## Zn2Cd2SSe2Te (space group Amm2)
PBEsol+D3 results
computed band gap Eg: 0.5 eV